MgSb2O6 (P4_2/mnm) | r2SCAN with independent particles and HSE06's gap, at long wavelengths | long-wave birefringence by independent particles: 0.081 | long-wave refractive index by independent particles: 1.89 [measured: refractive index = 1.885 (bystromite, at 589 nm)]